Within DFT-r2SCAN, Mg3Te2Se (space group Cc) is found to have a computed Kane parameter E_p for the transition across the lowest direct bandgap of 3.56 eV.

Within DFT-HSE06, Be2Ge2AsP3 (space group C2) is found to have a lattice thermal conductivity along the a axis at room temperature from the Boltzmann transport equation with HSE06 of 58.69 W/(m·K), a BTE-calculated LTC along the b axis at room temperature using HSE06 of 53.24 W/(m·K), a lattice part of the thermal conductivity parallel to c at room temperature (Boltzmann transport theory, HSE06 hybrid DFT) of 54.93 W/(m·K), a cutoff MFP giving half of the total lattice thermal conductivity at room temperature by the BTE with the HSE06 hybrid functional of 506.0 nm, a Tr(κ_L)/3 of the isotope-pure crystal at room temperature from the phonon Boltzmann equation with HSE06 of 62.81 W/(m·K) and a fractional four-phonon scattering rate Γ_4/Γ_tot of heat-carrying phonons at room temperature from the HSE06 Boltzmann transport equation (BTE) of 5.0 %.